optB88-vdW//rev-vdW-DF2 gives the reaction H2* → 2 H* on Ni-terminated δ-Ni2Si(100) (axes b < a < c) precovered with 2.9 PF3 per nm² (surface cell area 1.05 nm²) (remark: the same calculation in rev-vdW-DF2 missed its lab check on clean surfaces' barriers) an intrinsic activation energy of the surface step, from the adsorbed reactant of 0.45 eV, a reverse barrier referenced to the products adsorbed separately of 0.45 eV, a transition-state energy referenced to the vapour-phase reactant of -0.11 eV and a coverage-induced shift of the transition-state energy from its clean-surface value, both relative to the gas phase of -0.07 eV.

RPBE on r2SCAN geometries predicts that Ir interstitial migration in niobium disilicide (No. 180) (remark: not checked against measurements) has a migration energy along [100] of 1.80 eV, an Em (3D) of 2.20 eV and a solution energy at the highest saddle point, relative to bulk Ir of 3.93 eV.

hybrid DFT (HSE06) gives an Y–Li defect pair (Y_Hf–Liᵢ) in monoclinic hafnia (No. 14) (charge +1, spin 1/2, about C1 symmetry, nucleus: Hf with 7 O at 2.03 to 2.23 Å, 2.23 Å from the atom with the most spin) (remark: a lower, rearranged state exists) a ∫(ρ↑ − ρ↓) dV over the atom's Voronoi cell of -0.011 electrons, an atomic p spin population ρp (PAW sphere) of -0.001 electrons and a d-orbital spin population in the atom's PAW sphere of -0.011 electrons.

ωB97M-V/C-PCM//B3LYP-D4 predicts that the aqueous cleavage of the Si-N bond of Si(NH2)(OH)2-N(SiH3)2 (a cluster model of silicon nitride) by H3PO4 with H3O⁺ (3 further explicit waters, etchant at 1 mol/L, its parts already together, associative path) (remark: this method missed its lab check; probably overstates the barrier, as another protonated group would leave first; ωB97M-V's Si-N barriers are far below those from measured etch rates) has a Gibbs free energy barrier at 25 °C (largest rise from the reactants or any preceding minimum) of 56.7 kJ/mol and a log10 of the Eyring rate constant per bond (s⁻¹) at 25 °C and 1 M preassociated etchant of 2.9.

LAK on r2SCAN geometries predicts that an O atom (bonded to 5 Zn at 2.01 to 2.20 Å) in In-Zn-O in the amorphous phase (In:Zn at. ratio 1:2) (quenched sample no. 3, free of defects) (remark: such values missed their lab check; a learned potential made the glass) has an electric quadrupole coupling constant C_Q of the O-17 nucleus of 2.44 MHz.

detailed balance with unit sticking on r2SCAN+rVV10//rev-vdW-DF2 predicts that AlH(CH₃)₂ on the θ-CuAl₂(101) surface terminated by Al and Cu (remark: the same calculation in rev-vdW-DF2 missed its lab check on binding energies) has a log10(kd/s⁻¹) for desorption at 200 °C of 0.0, a log10(kd/s⁻¹) for desorption at 300 °C of 2.9 and a log10(kd/s⁻¹) for desorption at 400 °C of 4.9.

a mean-field microkinetic model on rev-vdW-DF2 (worse than guessing on published processes) gives thermal ALD of ZrAl3 on Al-terminated D023-ZrAl3(110) from ZrCpCl3, then Al(CH3)3, then H2 (doses: 10 Pa for 2 s then 100 Pa for 10 s then 100 Pa for 10 s, with 5 s purges) (remark: this model missed its lab check; the model has no sink for the precursor's carbon, so any that stays limits growth; no growth of ZrAl3, with solid ZrC favoured; that may be false, as this functional puts deposition too far uphill) a net growth per cycle (GPC) of Al at 100 °C of -0.0065 atoms/nm², a net growth per cycle (GPC) of Zr at 100 °C of 0.00 atoms/nm², a net growth per cycle (GPC) of Al at 200 °C of -0.016 atoms/nm² and a net growth per cycle (GPC) of Zr at 200 °C of 0.00 atoms/nm².

PBEsol on rescaled r2SCAN geometries gives an extra O atom in amorphous Ti42C17N41 (mean over cells, without zero-point energy) (remark: not checked against measurements; an unconverged hop may be higher; a cell of the glass isn't fully settled; the settled glass's own saddles weren't calculated, which makes the barrier unsure; for H in metallic glasses such barriers are mostly above the measured ones; a learned potential made the glass) a permeability activation energy EΦ per atom referenced to ³O₂(g) of -0.61 eV.

rev-vdW-DF2 predicts that an AbC BaC-stacked antiparallel heterobilayer of CdCl₂ on HfSe₂ (stacking order: bottom → top, anions: uppercase, in-plane lattices: strained to match) (remark: not checked against measurements; sensitive to the choice of valence shells) has a relative stacking energy (AbC AcB set to zero) of 8.11 meV per unit cell and an interlayer distance between facing atomic planes of 3.109 Å.

harmonic transition-state theory on rev-vdW-DF2 predicts that SiH₂N(CH₃)₂* dissociation into N(CH₃)₂* and SiH₂* on the Si/Ti-terminated Ti₅Si₃(0001) surface (remark: this method missed its lab check on barriers; the program warned about an electronic state) has a log10 of the forward rate constant in s⁻¹ at 200 °C of 1.1, a log10 of the forward rate constant in s⁻¹ at 300 °C of 3.3, a log10 of the forward rate constant in s⁻¹ at 400 °C of 4.8 and a log10 of the site-normalized backward rate constant in s⁻¹ at unit coverages, 300 °C of 3.6.

optB86b-vdW gives an antiparallel bilayer of CdI2-type PbCl2 in AbC CbA stacking (stacking listed bottom to top, anions in uppercase) (remark: not checked against measurements) a relative stacking energy (AbC AcB set to zero) of 99.41 meV per unit cell and an interlayer distance between facing atomic planes of 3.623 Å.

PBEsol on rescaled r2SCAN geometries gives C interstitial migration in Ti₂AlN (No. 194) (stable configuration: substitutional C on the N sublattice plus the ejected N atom) (remark: not checked against measurements; the lowest interstitial has a host atom off its site, which may take a high barrier to reach; in the undisturbed crystal it would dissolve less, bind to vacancies more strongly and perhaps move faster; reaching this path from the most stable site may cost more) a diffusion barrier in the (001) plane without zero-point correction of 1.80 eV and a ZPE-corrected (001) in-plane migration barrier (ZPE from r2SCAN) of 1.74 eV.

DFT (r2SCAN) predicts that an O atom (bonded to 1 Ga and 3 Zn; 3.75 Å from the defect) at an O vacancy holding one H (charge -1; as H on metal; the missing O was bonded to 1 Ga and 3 Zn; nearest metals Zn at 1.8 Å, Zn at 1.9 Å, Ga at 2.3 Å, Zn at 2.4 Å and Zn at 3.3 Å) in Ga-Zn-O in the amorphous phase (Ga:Zn at. ratio 1:2) (remark: not checked against measurements; a learned potential made the glass; metals trap two of the electrons, and in HSE06 such forms are almost never as stable as charge +1; includes a lasting rearrangement of the glass; without the cell's charged background, about 0.2 eV higher per unit of positive charge; with the core hole its sign may differ) has an initial-state oxygen 1s core-electron binding energy minus its mean value in the film without defects of -0.09 eV and an initial-state O 1s core-level shift (CLS) from the same atom's binding energy in the pristine structure of -0.05 eV.

PW6B95-D3(BJ)//ωB97X-D3(BJ) gives GeH₄ oxidative addition at Rh(Me-amd)(CO)₂ forming RhH(Me-amd)(GeH₃)(CO)₂ in the gas phase (Me-amd: N,N'-dimethylacetamidinate) (remark: the same calculation in ωB97M-V missed its lab check on transition metals' reaction enthalpies) a ΔH_rxn at 298 K of -5.9 kJ/mol.

DD-PBE0 on HSE06 geometries gives Os substituting for In in cubic indium(III) oxide (charge +2, spin 3/2, on the In site with 6 O at a mean 2.18 Å, about S6 symmetry, nucleus: In with 6 O at 2.10 to 2.33 Å, 3.37 Å from the atom with the most spin, mean of 6 alike) (remark: the isotropic part lacks core polarization) an isotropic part of the ¹¹⁵In hyperfine interaction of 56.3 MHz and an axial component of the ¹¹⁵In hyperfine tensor, (A∥ − a_iso)/2 of 2.87 MHz.

r2SCAN on HSE06 geometries predicts that a Mg–W defect pair (Mg_Hf–W_Hf) in ordered Hf₀.₅Zr₀.₅O₂ (No. 7) (polar orthorhombic phase, Hf and Zr in alternate (001) planes, charge -2, spin 1, about C1 symmetry, nucleus: O with 1 W at 2.09 Å, 2 Zr at 2.16 to 2.25 Å and 1 Hf at 2.24 Å, 2.09 Å from the atom with the most spin) has a ∫(ρ↑ − ρ↓) dV over the atom's Voronoi cell of 0.062 electrons.

HSE06 (partly with r2SCAN force constants) + T-matrix gives a substitutional Cd impurity in diamond-cubic germanium (defect charge of -2) (remark: not checked against measurements) a lowest phonon scattering resonance frequency (sharp or broad) from phase-shift analysis of 1.7 THz.

LAK with a full core hole on r2SCAN geometries gives an O atom (neighbours Ga at 1.90 Å (which has 4 O), Ga at 1.94 Å (4 O), Ga at 2.03 Å (6 O), In at 2.38 Å (6 O); 3.9 Å from the defect) at an O vacancy (charge +2; the missing O was bonded to 3 Ga; nearest metals Ga at 2.2 Å, Ga at 2.2 Å, Ga at 2.8 Å, Ga at 2.9 Å and Ga at 3.5 Å) in In-Ga-O in the amorphous phase (In:Ga at. ratio 1:1) (broadening of 1 eV, energy axis shifted so the ZnO peak matches experiment) (remark: such values missed their lab check; a learned potential made the glass) a X-ray absorption onset E_onset at the O K edge (0.25 Mb criterion) of 532.95 eV, an E_centroid (O K-edge XAS, 528–548 eV) of 538.48 eV, a X-ray absorption peak energy Ep (O K edge, 1st of 2 peaks) of 535.1 eV and an O K-edge XAS peak position (peak 2 of 2) of 539.2 eV.

DFT (r2SCAN) gives an O atom (bonded to 1 Ga and 3 Zn; 3.48 Å from the defect) at an O vacancy (charge 0; the missing O was bonded to 2 In and 1 Zn; nearest metals Zn at 1.3 Å, In at 2.1 Å, In at 2.2 Å, Ga at 2.9 Å and Ga at 3.0 Å) in amorphous In-Ga-Zn-O (In:Ga:Zn = 2:1:3) (remark: not checked against measurements; a learned potential made the glass; with the core hole its sign may differ) an initial-state oxygen 1s core-electron binding energy minus its mean value in the film without defects of 0.50 eV and an initial-state O 1s core-level shift (CLS) from the same atom's binding energy in the pristine structure of -0.07 eV.

HSE06 on r2SCAN geometries gives an In atom (bonded to 6 O; 3.55 Å from the defect) at interstitial H (charge -1; as H on metal; nearest metals Ga at 1.6 Å, In at 2.3 Å, In at 2.9 Å, In at 3.5 Å and In at 3.6 Å) in In-Ga-O in the amorphous phase (In:Ga at. ratio 2:1) (remark: such values missed their lab check, which had only other elements; a learned potential made the glass; usually not the lowest form at this charge; includes a lasting rearrangement of the glass; the sign means little, as η is near 1) a ¹¹⁵In NQCC (C_Q) of 206 MHz.

DFT (r2SCAN) gives orthorhombic (oIII, Pca2_1) Hf₀.₅Zr₀.₅O₂ with 3.12% of its oxygen sites left vacant without charge compensation (polar-phase (111) in-plane lattice, ε∥ = 0%, this phase in its lowest-energy epitaxial orientation, single quasirandom Hf₁₆Zr₁₆O₆₂ supercell) (remark: not checked against measurements) a smallest pseudocubic lattice constant of 5.057 Å, an intermediate pseudocubic lattice parameter of 5.059 Å and a longest pseudocubic axis of 5.261 Å.

HISS predicts that a Si vacancy near the interface of SiO2 on 4H-SiC(11-20) (5.3 Å into the 4H-SiC from interface 1, at a site bonded to 4 C) (remark: one site in one model; the defect moves or rebonds away from this site; the same calculation in HSE06 missed its lab check) has an effective correlation energy U_eff at charge state +1 of 0.94 eV, an effective correlation energy U_eff at charge state 0 of -0.52 eV and an effective correlation energy U_eff at charge state -1 of 0.98 eV.

r2SCAN+rVV10 predicts that a shorted capacitor of wurtzite AlN (0001) between Ru(0001) electrodes (8 cation planes thick, hcp Ru strained to fit the film, abrupt single-domain model, with 1/3 N added for each outermost cation at its top interface, polarized away from the top interface, at the interface that the polarization points toward) (remark: not checked against measurements) has a surface density of contacts between the film's Al and the electrode's Ru of 24.0 per nm², a shortest Al(film)–Ru(electrode) distance of 2.62 Å and an interatomic distance averaged over Al(film)···Ru(electrode) contacts of 2.88 Å.

HSE06-D3(BJ) on r2SCAN+rVV10 geometries gives 6-layer MoS₂ with the layer registry AbA/BcB/AbA/CaC/BcB/CaC (stacking listed bottom to top, anions in uppercase) (remark: not checked against measurements) an out-of-plane potential difference (top minus bottom, in vacuum) of 54.1 mV and an out-of-plane 2D polarization (positive upward) of 0.479 pC/m.